Simulation summary

Formula; System; Theory; Remark; log₁₀ of the net reaction rate per surface site (s⁻¹) at 150 °C, side reactions ignored; log₁₀ of the net reaction rate per surface site (s⁻¹) at 250 °C, side reactions ignored; log₁₀ of the net reaction rate per surface site (s⁻¹) at 350 °C, side reactions ignored; log₁₀ of the net reaction rate per surface site (s⁻¹) at 450 °C, side reactions ignored
amorphous HfO2 with 6.7 OH per 100 Å² of surface; "reaction SiMe3(OMe) → SiMe3* + OMe* (with further changes of bonds; SiMe3(OMe) = methoxytrimethylsilane), 1.19 nm² cell, gas at 10 Pa"; transition-state theory on r2SCAN+rVV10; "this method missed its lab check on sticking probabilities; a lower path may exist; one patch of a glass that a learned potential made; other bonds change too; the product can fall back, so it assumes a further step that takes 1 s; with estimated vibrations"; -4.9; -4.6; -5.0; -6.5